compound & symmetry & system & method & remark & result \\
\hline
RhCu2Al4 & No. 65 & +1% biaxial strain in the (001) plane & PET-OMat-S (machine-learned potential) & - & strain energy 2.180 meV/atom; average in-plane stress (σxx + σyy)/2 (tensile > 0) 2.363 GPa \\
BaPb3 & R-3m & +2.25% uniaxial strain along [0001] & PET-MAD-S 1.6 (machine-learned potential) & - & strain energy 2.376 meV/atom; uniaxial normal stress (compression negative) 0.983 GPa \\
CePt4In & No. 216 & +2% biaxial strain in the (001) plane, other dimensions held & PET-OMat-S (machine-learned potential) & - & strain energy 14.68 meV/atom; average in-plane stress (σxx + σyy)/2 (tensile > 0) 5.923 GPa \\
WMn2Ge & No. 123 & +1.5% biaxial strain in the (001) plane & SevenNet-0 (machine-learned potential) & doubtful: it relaxed to a cell whose proportions differ from the given one's by over 8% & strain energy 2.568 meV/atom; average in-plane stress (σxx + σyy)/2 (tensile > 0) 2.077 GPa \\